1. M-NbYO4: TPSS (remark: doubtful: it includes the strain energy of another functional's geometry) energy of formation -3.11 eV/atom
2. Hf3Zr3As3P2N (space group Cm): r²SCAN+SOC energy of formation -1.39 eV/atom
3. NbNi (space group P4/mmm): DFT-HSE06 energy of formation -0.07 eV/atom; vs measured: NbNi (phase not stated): formation enthalpy -45.2 kJ/mol
4. tetragonal AuNiHfTi (space group No. 99): DFT-HSE06 (remark: doubtful: it includes the strain energy of another functional's geometry) energy of formation -0.37 eV/atom
5. monoclinic ZnCd2SeTeS (space group No. 9): PET-MAD-S 1.6 (machine-learned potential) energy of formation -0.74 eV/atom
6. tetragonal TiGeO4 (space group No. 119): MS-PBEl energy of formation -2.28 eV/atom
7. rhombohedral KFrBr2 (space group No. 166): AM05 energy of formation -1.74 eV/atom
8. hexagonal NbYN2 (space group No. 194): DFT-HSE06 energy of formation -1.57 eV/atom